{"formula": "sodium hydride", "sg": "Fm-3m", "xc": "HSEsol", "calculated energy gap [eV]": 4.72}
{"formula": "PdGaSn", "sg": "F-43m", "xc": "PET-OMAD-S (machine-learned potential)", "polycrystalline longitudinal sound velocity [km/s]": 3.796, "transverse elastic wave velocity in the polycrystal [km/s]": 1.561, "θD^el [K]": 195.0}
{"formula": "SrMgAgAl2", "sg": "Imm2", "case": "on the lattice of SrMgInAl2", "xc": "HISS", "calculated energy gap [eV]": 0.00}
{"formula": "Ru2Pt", "sg": "P63/mmc", "xc": "r²SCAN+SOC", "average DOS within approximately ±0.2 eV of the Fermi level [states/eV per atom]": 1.105}
{"formula": "CuHg2GaTe3S", "sg": "Cm", "xc": "r²SCAN", "ρ [g/cm^3]": 6.859, "nearest-neighbor distance averaged over all atoms [Å]": 2.502, "a-axis lattice constant [Å]": 8.568, "cell length b [Å]": 8.638, "c [Å]": 7.518, "conventional unit cell angle β [deg]": 124.3}
{"formula": "Pt3Pd", "sg": "I4/mmm", "case": "+1.5% biaxial strain in the (001) plane", "xc": "PET-OMAD-S (machine-learned potential)", "strain energy per atom [meV/atom]": 3.089, "average in-plane normal stress (+ tensile, − compressive) [GPa]": 2.159}
{"formula": "RbLiMgTe2", "sg": "I-4m2", "xc": "optPBE-vdW", "hole eff. mass (directional harmonic avg.) [mₑ]": 0.839}
{"formula": "Ba2Y2Ag2S2TeSe3", "sg": "Cm", "xc": "r²SCAN", "polycrystalline longitudinal sound velocity [km/s]": 3.942, "transverse elastic wave velocity in the polycrystal [km/s]": 2.252, "θD^el [K]": 248.5}
{"formula": "NbTaW", "sg": "Imma", "xc": "PBEsol+DMFT", "largest long-lived d-shell local moment in the paramagnetic state [μ_B]": 0.080, "max. d-shell μ_inst [μ_B]": 1.745, "quasiparticle mass enhancement 1/Z": 1.047}
{"formula": "CaPd7", "sg": "Fm-3m", "xc": "GFN1-xTB (tight binding)", "lowest Γ-point phonon frequency excluding acoustic modes (imaginary reported as negative) [1/cm]": 99.44}
{"formula": "Ca2ZnH3O3F3", "sg": "Cm", "xc": "r²SCAN", "enthalpy of formation [eV atom⁻¹]": -2.46}
{"formula": "LiHgBiF6", "sg": "P3", "xc": "LDA (VWN)", "calculated min. direct gap [eV]": 3.759}